First-principles data

## a free-standing (-101) film of 8 cation layers cut from monoclinic (P21/c) HfO2, with 1 NH3 taken up on each face per 35 Å² cell
one-shot HSE06 on r²SCAN+rVV10 orbitals and geometries results
remark: not checked against measurements; sensitive to the arrangement of H; the k-mesh can miss a band edge
electron affinity from the bulk band edge for the surface with the higher vacuum level: 1.37 eV
EA (bulk band edge, lower-vacuum-level surface): 0.59 eV

## free-standing ZrO2(111) (cubic P-43m parent phase, thickness of 5 cation layers), at -1.5% biaxial strain, bare, held to its symmetry
one-shot HSE06 on r²SCAN+rVV10 orbitals and geometries results
remark: not checked against measurements; keeps its phase only while its symmetry is held; the k-mesh can miss a band edge
bulk-based EA of the positively polarized surface: 2.55 eV
depth of the bulk conduction band minimum below the vacuum level of the negative polar face: 2.63 eV

## substrate-free Hf0.5Zr0.5O2 film 6 cation layers thick, cut parallel to the (110) plane of the tetragonal P42/nmc crystal, Miller indices referred to a 3.6 × 3.6 × 5.2 Å cell, alternating Hf and Zr planes, 2 HCl adsorbed per 26 Å² cell on each surface
HSE06 on r²SCAN+rVV10 geometries results
remark: not checked against measurements; it may have no barrier to the lower form; sensitive to the arrangement of H; only metastable; the k-mesh can miss a band edge
mean electron affinity χ of the two faces, referenced to the bulk conduction band minimum: 3.69 eV